crystal & space group & system & method & interfacial adhesion work W$_{adh}$ with Cu(001) at the r²SCAN+rVV10 level [J/m^2] & r2SCAN+rVV10 wetting ratio with Cu(001) & γ$_{int}$ with Cu(001) (r²SCAN+rVV10) [J/m^2] \\
\hline
Ti$_2$Ga$_2$O$_7$ & C2/m & partner: Cu(001) & r2SCAN+rVV10 & 0.69 & 0.17 & 2.17 \\